compound & method & energy after the jump minus energy before [eV] & activation barrier E_a for the diffusion jump [eV] \\
\hline
Tl migration along O–Si⁴⁺–O at the Si(001)/SiO2 interface (model A, site 33, Si–O–Si angles 171° and 154°) & PET-MAD (a learned potential) & -1.16 & 0.277 \\
O hopping along CH2(for O)-Ge(for Si⁴⁺)-O in amorphous SiO2, model B (around 1: Si-O-Si 117° and 130°) at -2.1% strain & PET-MAD (a learned potential) & 3.13 & 4.36 \\
O hopping along Si⁰-Si²⁺-O at a Si(001)/SiO2 interface, model A (entry 20: Si-Si 2.36 Å, Si-O-Si 139°) at +8.0% strain with charge +1 & PET-MAD (a learned potential) & 4.92 & 4.97 \\
O–Si(IV)–O diffusion step for germanium at the model D interface between Si(110) and SiO2 (around site 20, Si–O–Si angles of 140° and 144°) with -5.0% applied strain & PET-MAD (a learned potential) & -0.124 & 0.482 \\
O–Si(IV)–O migration pathway of sulfur at the interface between Si(001) and SiO2 for charge state +1 (structure B strained by -1.5%, around site 15, Si–O–Si bridges of 143° and 135°) & PET-MAD (a learned potential) & 1.10 & 1.26 \\
P migration along the O–Si⁴⁺–O path in a-SiO2 containing an oxygen vacancy (around site 113, Si–O–Si angles 148° and 147°) & PET-MAD (a learned potential) & -0.442 & 1.14 \\
rough Si(001)/SiO2 interface at a strain of +4.4% with one B atom hopping along Si(3+)-O-Ga (substitutional Ga at the Si(4+) position, across #28, 163° Si-O-Si angle) & PET-MAD (a learned potential) & 0.0103 & 1.18 \\
interfacial Si hopping in Si(110)/SiO2 (model D, entry 7, path Si(0)-Sn-O, Sn in place of Si(+3), Si-Si = 2.23 Å, Si-O-Si = 127 deg) & PET-MAD (a learned potential) & 1.47 & 2.17 \\
Si hopping along O-Ge(for Si⁴⁺)-O in amorphous SiO2, model C (around 33: Si-O-Si 126° and 155°) & PET-MAD (a learned potential) & 0.892 & 1.48 \\
interfacial Se diffusion step in Si(001)/SiO2 (model B, entry 21, path Si⁰→Si²⁺→O, r(Si-Si) = 2.35 Å, θ(Si-O-Si) = 142°, strain = -4.2%) & PET-MAD (a learned potential) & 2.34 & 2.34 \\
Ga migration along the Si⁰–Si²⁺–O path at a thick Si(001)/SiO2 interface (model C, entry 30, Si–Si bond length 2.33 Å, Si–O–Si bond angle 141°) & PET-MAD (a learned potential) & 1.13 & 1.76 \\
B hopping along Si²⁺-N(for O)-Si⁴⁺ at a Si(001)/SiO2 interface, model A (across 21: Si-O-Si 148°) at +5.0% strain & PET-MAD (a learned potential) & 0.523 & 2.15 \\
phosphorus jump along the O–Ge–O linkage, where germanium replaces Si⁴⁺, around site 30 in model A of the Si(001)–SiO2 interface (Si–O–Si bond angles 161° and 154°) & PET-MAD (a learned potential) & -0.582 & 0.81 \\
Al hopping along Si⁰-Si²⁺-O at a rough Si(001)/SiO2 interface (entry 27: Si-Si 2.45 Å, Si-O-Si 142°) & PET-MAD (a learned potential) & -0.877 & 0.245 \\
O hopping along NH(for O)-Si⁴⁺-CH2(for O) at a thick Si(001)/SiO2 interface, model D (around 16: Si-O-Si 131° and 139°) & r2SCAN (CP2K, relaxed) & -2.21 & 1.62 \\
elementary B diffusion step along the Si⁰–Ge–O linkage (substitutional Ge at the Si³⁺ position) at the interface between (110)-oriented silicon and SiO2 (structural model A, entry 1, with Si–Si of 2.33 Å and Si–O–Si of 125°) & PET-MAD (a learned potential) & -1.52 & 1.37 \\